Compound & Symmetry & Functional & Rb$_2$Al$_2$As$_2$O–K$_2$Al$_2$As$_2$O mixing energy (C2/m endmembers as reference) [meV per atom] \\
\hline
KRbAl$_2$As$_2$O & #2 & DFT-HSE06 & 2.211 \\